First-principles data

[rev-vdW-DF2//r²SCAN+rVV10] clean (110) surface of tungsten, reaction Ta(NtBu)(NMe2)3 → Ta(NtBu)(NMe2)2* + NMe2* (Ta(NtBu)(NMe2)3 = (tert-butylimido)tris(dimethylamido)tantalum) at a full inhibitor layer of aniline (bound by aniline → C6H6N* + ½ H2; 2.7 per nm²), less one molecule per cell,, lateral cell area: 1.48 nm² (remark: not checked against measurements): ETS relative to the separated reactants = 0.07 eV, ΔETS = ETS(with inhibitor) − ETS(without inhibitor), best site on each surface = 3.78 eV, ΔE_rxn (separated reactants → adsorbed products) = -0.71 eV
[optB88-vdW//r²SCAN+rVV10] TiN(100) (clean surface), reaction LaCp3 → La(C5H5)2* + C5H5* (LaCp3 = tris(cyclopentadienyl)lanthanum) at a full inhibitor layer of butanethiol (bound by BuSH → C4H9S* + ½ H2; 5.6 per nm²), less one molecule per cell,, lateral cell area: 1.78 nm² (remark: not checked against measurements; from a constrained structure, not a true saddle; the reference layer relaxed to a lower form): ETS relative to the separated reactants = 4.72 eV, activation barrier relative to the adsorbed state = 5.76 eV, ΔETS = ETS(with inhibitor) − ETS(without inhibitor), best site on each surface = 5.55 eV
[optB88-vdW//r²SCAN+rVV10] bare Ru(0001), reaction [C6H5S]* + HfCp(NMe2)3 → NMe2* + [C6H5S]Hf(C5H5)(NMe2)2* (HfCp(NMe2)3 = (cyclopentadienyl)tris(dimethylamido)hafnium) at a full inhibitor layer of benzenethiol (bound by PhSH → C6H5S* + ½ H2; 1.9 per nm²), 1.57 nm² cell (remark: not checked against measurements; an unconfirmed saddle): ETS relative to the separated reactants = 1.21 eV, activation barrier relative to the adsorbed state = 2.23 eV
[rev-vdW-DF2//r²SCAN+rVV10] amorphous HfO2 surface with an OH density of 6.7 nm⁻², reaction HfCl4 → HfCl3* + Cl* at a full inhibitor layer of methanethiol (bound by MeSH + OH* → CH3S* + H2O; 3.3 per nm²), less one molecule per cell,, lateral cell area: 1.19 nm² (remark: not checked against measurements; one patch of a glass that a learned potential made): ETS relative to the separated reactants = -0.64 eV, ΔETS = ETS(with inhibitor) − ETS(without inhibitor), best site on each surface = 1.12 eV, ΔE_rxn (separated reactants → adsorbed products) = -1.11 eV
[rev-vdW-DF2//r²SCAN+rVV10] clean (111) surface of copper, reaction [C6H5N]H* + Ru(EtCp)(NC4H4) → [C6H5N]Ru(NC4H4)* + EtCpH (Ru(EtCp)(NC4H4) = (ethylcyclopentadienyl)(pyrrolyl)ruthenium) at a full inhibitor layer of aniline (bound by aniline → C6H6N* + ½ H2; 5.4 per nm²), less one molecule per cell,, lateral cell area: 1.48 nm² (remark: not checked against measurements; a lower path may exist; from a constrained structure, not a true saddle): ETS relative to the separated reactants = 5.54 eV, activation barrier relative to the adsorbed state = 6.07 eV
[ωB97M-V//r²SCAN+rVV10] amorphous SiO2 surface with an OH density of 4.1 nm⁻², reaction O-[C5H10F3Si]* + HfCl4 → O-HfCl3* + [C5H10F3Si]Cl at a full inhibitor layer of (dimethylamino)dimethyl(3,3,3-trifluoropropyl)silane (bound by SiMe2(C2H4CF3)(NMe2) + H* → SiC5H10F3* + C2H7N; 2.1 per nm²), lateral cell area: 1.45 nm² (remark: not checked against measurements; one patch of a glass that a learned potential made; the slab has a lower form): ETS relative to the separated reactants = 1.07 eV, activation barrier relative to the adsorbed state = 1.89 eV, ΔE_rxn (separated reactants → adsorbed products) = -0.29 eV, overall energy change of reaction from isolated reactants to isolated products = 0.42 eV